Computed values

HSE03 gives rhombohedral Bi₂Sb₂Se₃Te₃ (R3̄m) (R3̄m ordered phase, 0% dissimilar pairs) a computed band gap of 0.45 eV. DFT (PBEsol) gives Cs4MoS4 (P-43m) (remark: doubtful: the gap is so narrow that the bands may be inverted) a mean electron effective mass of 1.20 m_e.